Computed values

We ran r2SCAN+rVV10 on the reaction PH3(g) + H* → PH2* + H2(g) (exchange with a surface group; the two bonds swap partners) at a surface Si atom that is rebonded to a step on hydrogen-passivated silicon (001) 2×1 surface having SB steps with rebonded edge atoms (4.73 nm² cell) (remark: not checked against measurements) and found that its adsorption energy before reaction (negative if bound) is -0.24 eV, its reaction energy ΔE, separated reactants → separated products is -0.26 eV, its product-complex energy relative to the separated reactants (products adsorbed, not yet desorbed) is -0.32 eV and its energy cost of desorbing the gaseous product from the surface is 0.05 eV.